Q: What does GGA-PBEsol give for an iron dopant on a silver site in silver indium ditelluride (space group I-42d, #122) (1 of 8 replaced)?
A: The computed occupied-unoccupied gap is 0.000 eV.

Task: estimate the GGA-PBEsol result for CsRbHgF6 (space group P3m1, #156).
Answer: DOS within ~0.4 eV of EF 0.597 states/eV per atom

Q: What does HSE give for a chlorine dopant on a fluorine site in PdZnF4 (space group I-4, #82) (1 of 16 replaced)?
A: The computed maximum gap around the Fermi energy is 3.657 eV and the computed occupied-unoccupied gap is 3.657 eV.

Q: What does r²SCAN give for Zr2Rh2In (space group P4/mbm, #127)?
A: The DOS within ~0.2 eV of EF is 0.596 states/eV per atom.

Q: What does PBEsol+DMFT give for an aluminum dopant on a cobalt site (next to 6 Co and 6 Fe) in Fe2Co5Pt (space group R3m, #160) (Al doping level: 20%)?
A: The largest paramagnetic-state d-shell local moment at long times is 1.263 Bohr magnetons and the highest instantaneous on-site magnetic moment of the d electrons is 2.123 Bohr magnetons.

Q: What does r²SCAN give for a fluorine dopant on an oxygen site (next to 2 Mn and 1 W) in Mn2HfWO8 (space group Cmmm, #65) (1 of 16 replaced) (remark: not the ground state; doubtful: it includes the strain energy of another functional's geometry)?
A: The substitutional energy is -0.90 eV.

Q: What does GGA-PBEsol give for CoPtNi2 (space group I4/mmm, #139)?
A: The polycrystalline longitudinal sound velocity is 5.387 km/s, the transverse elastic wave velocity in the polycrystal is 2.846 km/s and the Debye temperature from elastic constants is 417.2 K.

Task: estimate the r2SCAN+SOC result for the (110) surface of VRh8 (space group I4/mmm) (11.3 Å film).
Answer: electron work function 4.83 eV

Q: What does GGA-PBEsol give for a neutral Y-on-Mn antisite in YMn2B2 (space group I4/mmm) (25-atom cell)?
A: The DOS within ~0.4 eV of EF is 0.683 states/eV per atom, the spin polarization around the Fermi energy is 10.82 %, the total spin moment per cell is 1.998 Bohr magnetons and the maximum local spin moment is 1.220 Bohr magnetons.

Q: What does HSE give for a silver dopant on a rhodium site in BaRh2In9 (space group P6/mmm, #191) (1 of 4 replaced)?
A: The DOS within ~0.4 eV of EF is 0.314 states/eV per atom.

Q: What does MACE-MPA-0 (machine-learned potential) give for the (100) surface of ScIn3AlN5 (space group Imm2) (3.4 Å film)?
A: The surface energy σ is 0.93 J/m².

Q: What does vdW-DF2 give for a (100)-oriented film of Sc2Ni2In (thickness ≈ 7 Å, indices referred to the ordered cell, Pd substituted for the outermost Ni)?
A: The DOS within ~0.2 eV of EF is 0.827 states/eV per atom.